Computed values

GAM gives calcium pernitride (space group #139) a density of states N(E) averaged over approximately EF ± 0.2 eV of 0.469 states/eV per atom, an average Fermi velocity of 5.171 10⁵ m/s, an unscreened plasma energy averaged over polarisation directions of 5.180 eV, an in-plane Drude plasma frequency of 4.296 eV, a c-axis Drude plasma frequency of 6.601 eV and a ρ × λ (directional average) of 10.59 10⁻¹⁶ Ω m². hybrid DFT (HSE06) predicts that MgLaCu2Zn2 (space group #164) has a volume of 19 Å³/atom. rVV10 gives C4F12P2 (space group #2) (at 1.5 GPa) (remark: without LO-TO splitting) a highest Γ-point phonon frequency of 1124 cm⁻¹. hybrid DFT (HSE06) predicts that CaMgTl2BrCl5 (space group P1) (at 4 GPa) has a calculated smallest direct gap of 4.408 eV.